First-principles data

Q: What does r2SCAN give for Ta3TiV2N6 [P-6]?
A: The mean density of states in a window of roughly ±0.4 eV centred on EF is 0.169 states/eV per atom.

Q: What does OFR2 give for ordered Zr2Fe2Al0.5Ga0.5 [C2/m]?
A: The mean density of states in a window of roughly ±0.4 eV centred on EF is 0.836 states/eV per atom.

Q: What does PBEsol give for In4Sn4Bi3Sb [P-43m] (remark: doubtful)?
A: The mean density of states in a window of roughly ±0.4 eV centred on EF is 0.458 states/eV per atom.

Q: What does mBEEF give for Fe6AlGaSi4 [I4/mmm]?
A: The mean density of states in a window of roughly ±0.4 eV centred on EF is 0.425 states/eV per atom.

Q: What does PBEsol give for Ti3MoNi2 [P4/mmm]?
A: The mean density of states in a window of roughly ±0.4 eV centred on EF is 1.074 states/eV per atom and the largest normal-mode wavenumber at the simulation cell's Brillouin-zone center is 299.9 cm⁻¹.

Task: estimate the r2SCAN+SOC result for Cu3Ge [P4/mmm] (on the lattice of Pd3Ge).
Answer: mean density of states in a window of roughly ±0.4 eV centred on EF 0.344 states/eV per atom

Task: estimate the r2SCAN+rVV10 result for Hf2ZrSnSe8 [C2/m].
Answer: mean density of states in a window of roughly ±0.4 eV centred on EF 0.165 states/eV per atom

Task: estimate the r2SCAN+D3(BJ) result for Ti6HfNb2In3 [Cmmm].
Answer: mean density of states in a window of roughly ±0.4 eV centred on EF 1.076 states/eV per atom and alloy formation enthalpy from the P4/mmm parent compounds Ti2NbIn and Ti2HfIn 9.08 meV/atom

Task: estimate the BEEF-vdW result for ordered WGe0.25Si1.75 [Pmm2].
Answer: mean density of states in a window of roughly ±0.4 eV centred on EF 0.151 states/eV per atom

Task: estimate the PBEsol result for HfPd2 [Fmmm].
Answer: mean density of states in a window of roughly ±0.4 eV centred on EF 0.549 states/eV per atom

Task: estimate the HSE06 result for Zr3PdAu5Al3 [Imm2].
Answer: mean density of states in a window of roughly ±0.4 eV centred on EF 0.244 states/eV per atom

Task: estimate the PBEsol result for Ta2Rh3Au [Pm].
Answer: mean density of states in a window of roughly ±0.4 eV centred on EF 0.654 states/eV per atom, largest normal-mode wavenumber at the simulation cell's Brillouin-zone center 237.7 cm⁻¹ and alloy formation enthalpy from the Cmcm parent compounds TaRh2 and TaAu2 -11.27 meV/atom